r2SCAN predicts that polar orthorhombic (Pca21) Hf0.5Zr0.5O2 with Dy on 18.8% of the cation sites and compensating vacancies on 4.69% of the O sites (stress-free, one quasi-random Hf13Zr13Dy6O61 cell) (remark: the polar phase is strongly distorted; a more distorted form of the stress-free polar phase is lower) has a mean static permittivity (at fixed strain) of 25.4, a static permittivity along the long axis a (at fixed strain) of 21.8, a static permittivity along b (at fixed strain) of 24.8 and a static permittivity along the polar axis c (at fixed strain) of 29.7.
HSE06 predicts that lutetium and niobium co-doped tetragonal-phase HfO₂ (P42/nmc), at 6.25% and 6.25% of cation sites, respectively (fully relaxed, single Hf₂₈Lu₂Nb₂O₆₄ SQS) (remark: the same calculation in r2SCAN+rVV10 missed its lab check; the tetragonal cell is distorted, and is tetragonal only on average; the cell is held, and may deform if free; functionals disagree widely) has a mean static permittivity (at fixed strain) of 42.1, a lowest principal static permittivity (at fixed strain) of 20.9, a middle principal static permittivity (at fixed strain) of 45.1 and a highest principal static permittivity (at fixed strain) of 60.3.
PBEsol predicts that perovskite-phase CaTiO₃ with Y occupying 4 of the Ca sites and Al occupying 4 of the Ti sites in 8 formula units (1 SQS cell, unstressed, sp. gr. P1, a_pc ≤ b_pc ≤ c_pc, monodomain, 0 K, const. strain) (remark: the same calculation in r2SCAN+rVV10 missed its lab check; the perovskite cell's tilts and polarity may come from its cation order; the cell is polar, so this may be a frozen ferroelectric's response; r2SCAN+rVV10 overestimates undoped CaTiO3's permittivity) has a mean static permittivity of 36.5, a static permittivity along a of 39.4, a static permittivity along b of 37.5 and a static permittivity along c of 32.8.
PBEsol gives polar orthorhombic (Pca21) Hf0.5Zr0.5O2 with Mg on 3.12% of the cation sites and compensating vacancies on 1.56% of the O sites ((001) film at +2% biaxial strain, one quasi-random Zr16Hf15MgO63 cell) (remark: not checked against measurements) a mean static permittivity (at fixed strain) of 26.6, a static permittivity normal to the film (at fixed strain) of 27.2, a mean optical permittivity of 5.24, a static permittivity along the long axis a (at fixed strain) of 22.3, a static permittivity along b (at fixed strain) of 30.2 and a static permittivity along the polar axis c (at fixed strain) of 27.2.
r2SCAN predicts that HfO₂ in the tetragonal P42/nmc phase with 6.25% titanium substitution on the cation sublattice (Hf₃₀Ti₂O₆₄ SQS supercell, one configuration, matched to the polar phase's (111) plane at -3% biaxial strain, own lowest-energy orientation) (remark: the same calculation in r2SCAN+rVV10 missed its lab check; the tetragonal cell is distorted, and is tetragonal only on average; linear only in small fields) has a mean static permittivity (at fixed strain) of 35.5, a static permittivity normal to the film (at fixed strain, with its fourfold axis at about 55° to the film's normal) of 33.7, a lowest principal static permittivity (at fixed strain) of 15.5, a middle principal static permittivity (at fixed strain) of 43.3 and a highest principal static permittivity (at fixed strain) of 47.8.
LDA predicts that ZrO₂ in the tetragonal P42/nmc phase with 6.25% cerium substitution on the cation sublattice (Zr₃₀Ce₂O₆₄ SQS supercell, one configuration, matched to the polar phase's (111) plane at -3% biaxial strain, own lowest-energy orientation) (remark: the same calculation in r2SCAN+rVV10 missed its lab check; the tetragonal cell is distorted, and is tetragonal only on average) has a mean static permittivity (at fixed strain) of 29.0, a static permittivity normal to the film (at fixed strain, with its fourfold axis at about 55° to the film's normal) of 30.2, a lowest principal static permittivity (at fixed strain) of 18.8, a middle principal static permittivity (at fixed strain) of 32.8 and a highest principal static permittivity (at fixed strain) of 35.3.
PBEsol predicts that Nd-substituted m-phase Hf₀.₅Zr₀.₅O₂ (P21/c) with a Nd cation fraction of 18.8% and a compensating O-vacancy fraction of 4.69% (fully relaxed, single Hf₁₃Zr₁₃Nd₆O₆₁ SQS) (remark: a more distorted form of the stress-free monoclinic phase is lower) has a mean static permittivity (at fixed strain) of 19.5, a lowest principal static permittivity (at fixed strain) of 17.1, a middle principal static permittivity (at fixed strain) of 20.2 and a highest principal static permittivity (at fixed strain) of 21.3.
LDA gives gallium-doped Hf₀.₅Zr₀.₅O₂ in the polar Pca2_1 phase, Ga on 6.25% of cation sites with compensating V_O on 1.56% of O sites ((111) layer biaxially strained by +1%, one Hf₁₅Zr₁₅Ga₂O₆₃ quasirandom cell, no configurational averaging) (remark: not checked against measurements) a mean static permittivity (at fixed strain) of 24.7, a static permittivity normal to the film (at fixed strain) of 25.0, a mean optical permittivity of 5.26, a static permittivity along the long axis a (at fixed strain) of 20.7, a static permittivity along b (at fixed strain) of 25.9 and a static permittivity along the polar axis c (at fixed strain) of 27.4.